First-principles data

r²SCAN gives P-doped Σ5 (210)[001] symmetric tilt grain boundary of bcc Mo (one segregated atom for every 0.89 nm² of boundary) (remark: not checked against measurements) an energy change on moving the solute from a substitutional site in bulk Mo to the free-surface site where cleavage leaves it of -3.11 eV. ωB97M-V/SMD//B3LYP-D4 predicts that the second intermediate in the aqueous cleavage of the Zr-N bond of Zr(OH)3-NH2 (a cluster model of the oxidised surface of a nitride of Zr) by HF2⁻ (3 further explicit waters, etchant at 1 mol/L, a path on which the metal first binds the new group; at this point: with the bond whole and a new group other than water on the metal) has a Zr–N(leaving group) Wiberg bond index of 0.30, a q_IAO(central Zr) of 1.76 e and a net atomic charge of the leaving N from IAO population analysis of -0.81 e. HSE06 on r2SCAN+rVV10 geometries predicts that ZrO2 (polar orthorhombic, No. 29) doped with In and Ta on 3.12% and 3.12% of the cation sites respectively (fully relaxed, one Zr30InTaO64 SQS, uniform switching through the tetragonal P4_2/nmc structure) (remark: not checked against measurements) has an energy barrier for polarization reversal of 40.5 meV per formula unit. r²SCAN predicts that an O atom (bonded to 3 In and 1 Ga; 3.16 Å from the defect) at interstitial H (charge -1; as H on metal; nearest metals In at 1.9 Å, Ga at 2.4 Å, In at 2.6 Å, Ga at 2.9 Å and In at 3.0 Å) in amorphous In-Ga oxide (In:Ga = 2:1) (remark: not checked against measurements; a learned potential made the glass; usually not the lowest form at this charge; without the cell's charged background, about 0.2 eV higher per unit of positive charge; with the core hole its sign may differ) has an initial-state contribution to the O 1s binding energy shift from the average over O atoms in the defect-free film of 0.18 eV and an initial-state O 1s core-level binding energy shift relative to the same atom in the defect-free structure of -0.01 eV. rev-vdW-DF2 predicts that the conversion of H2O* and O* into 2 OH* on CoSi2(110) terminated by both cobalt and silicon (remark: not checked against measurements) has a reaction energy for separately adsorbed reactants and products of -0.22 eV. binary-encounter-Bethe (BEB) theory on Hartree-Fock orbitals with an ωB97M-V threshold predicts that gaseous C6H5I (name: iodobenzene) (remark: not checked against measurements) has an electron-impact total ionization cross section (TICS) at 70 eV of 17.2 Å², an electron-impact total ionization cross section (TICS) at 100 eV of 16.4 Å², an electron-impact total ionization cross section (TICS) at 200 eV of 12.7 Å², an electron-impact total ionization cross section (TICS) at 500 eV of 7.29 Å² and an electron-impact total ionization cross section (TICS) at 1000 eV of 4.38 Å². scalar-relativistic r2SCAN gives the beryllium–chlorine neutral-atom pair in isolation (spin treatment: unrestricted, state: lowest found) a ⟨S²⟩ value at R = 0.07 Å of 3.75, a ⟨S²⟩ value at R = 0.1 Å of 3.75, a ⟨S²⟩ value at R = 0.125 Å of 0.76, a ⟨S²⟩ value at R = 0.15 Å of 0.75, a ⟨S²⟩ value at R = 0.2 Å of 0.75 and a ⟨S²⟩ value at R = 0.25 Å of 0.75. r²SCAN predicts that a tin atom occupying a germanium lattice site (SnGe) in rutile GeO2 (neutral charge state) has a radial distance R of the 6 nearest O atoms from Sn of 2.01 Å and a harmonic tin–oxygen stretch constant for the 6 closest oxygen atoms of 12.2 eV/Å².